Computed values

formula	space group	theory	result
Ba3Er2O5Te	P4/mmm	r2SCAN	separation between the STH level and the top of the valence band 1.06 eV; self-trapped hole (STH) binding energy 0.17 eV
monoclinic RbTaO3	C2/m	r2SCAN	separation between the STH level and the top of the valence band 2.12 eV; self-trapped hole (STH) binding energy 0.85 eV
LiPbP3O9	No. 2	r2SCAN	separation between the STH level and the top of the valence band 1.70 eV; self-trapped hole (STH) binding energy 0.65 eV
Ba2ZnTeO6	R-3m	r2SCAN	separation between the STH level and the top of the valence band 1.79 eV; self-trapped hole (STH) binding energy 0.53 eV
TlBi2Cl7	No. 2	r²SCAN+rVV10	separation between the STH level and the top of the valence band 1.96 eV; self-trapped hole (STH) binding energy 0.66 eV; hole hopping activation energy Ea 0.39 eV